Compound & Space group & Method & E_form [eV atom⁻¹] \\
\hline
V2Fe4Al3 & P-3m1 & DFT (r2SCAN) & -0.2 \\
monoclinic Pb₂Sn₃SrTe₆ & #12 & r²SCAN+rVV10 & -0.6 \\
Na3Li3V2F12 & R-3c & r²SCAN+U & -3.2 \\
orthorhombic Co₂GaY₂ & #65 & DFT (r2SCAN) & -0.3 \\
cubic CuNiRhSn & #216 & DFT (r2SCAN) & -0.2 \\
RuRh3Pt4 & C2/m & DFT (r2SCAN) & 0.0 \\
rhombohedral Al₄CuInS₈ & #160 & DFT (r2SCAN) & -1.1 \\
cubic Cu₄SnZn & #216 & DFT (r2SCAN) & 0.0 \\
tetragonal Pd₂Si₂Zr & #139 & DFT (r2SCAN) & -0.8 \\
rhombohedral Al₄Zn & #166 & DFT (r2SCAN) & 0.0 \\
cubic MgNi₄Sn & #216 & DFT (r2SCAN) & -0.1 \\
monoclinic LaO₆Sr₂Ta & #14 & DFT (r2SCAN) & -3.4 \\
orthorhombic Co₅ErP₃ & #62 & DFT (r2SCAN) & -0.8 \\
orthorhombic Br₂Cs₂F₄Os & #69 & r²SCAN+rVV10 & -2.1 \\
rhombohedral La₃Ni₂PtRh₆ & #166 & DFT (r2SCAN) & -0.6 \\
triclinic C₁₆H₁₁NOS₂ & #2 & r²SCAN+rVV10 & 0.0 \\
cubic ordered Cs₀.₂₅Li₀.₇₅PbCl₃ & #204 & r²SCAN+rVV10 & -1.7 \\
rhombohedral AuPSr₂ & #166 & r²SCAN+rVV10 & -1.0 \\
orthorhombic Al₃Cu₈Y₃ & #71 & DFT (r2SCAN) & -0.3 \\
orthorhombic AuCdRbSe₂ & #67 & r²SCAN+rVV10 & -0.8 \\
tetragonal CrGa₅La & #123 & DFT (r2SCAN) & -0.3 \\
orthorhombic Mg₆PdRh₅ & #65 & DFT (r2SCAN) & -0.5 \\
tetragonal ordered Ta₂.₅Nb₀.₅W₂ & #123 & DFT (r2SCAN) & -0.1 \\
LaBiGeO5 & Pbca & DFT (r2SCAN) & -2.4 \\
K2NaSbF6 & P21/c & DFT (r2SCAN) & -2.8 \\
rhombohedral BaInZn₂ & #160 & DFT (r2SCAN) & -0.3 \\
tetragonal Au₄CaPd₂ & #139 & DFT (r2SCAN) & -0.5 \\
rhombohedral B₆Fe₂Gd₅ & #166 & DFT (r2SCAN) & -0.4 \\
tetragonal AgAs₂CuSr & #129 & DFT (r2SCAN) & -0.5 \\
monoclinic O₆RaSr₅ & #12 & DFT (r2SCAN) & -2.9 \\
PuH2CP2O6 & C2/m & DFT (r2SCAN) & -2.1 \\
orthorhombic B₄MoTb & #55 & DFT (r2SCAN) & -0.7 \\